DFT results

| formula | functional | remark | per-path rate constant for hopping in the lowest-barrier direction at 250 °C [s⁻¹] | per-path rate constant for hopping in the lowest-barrier direction at 400 °C [s⁻¹] |
|---|---|---|---|---|
| Mg adatom on Ir(111) | transition-state theory on r²SCAN+rVV10 | this method missed its lab check on barriers; only a scale, as the barrier is under 3 kT | 1.8e+11 | 3.4e+11 |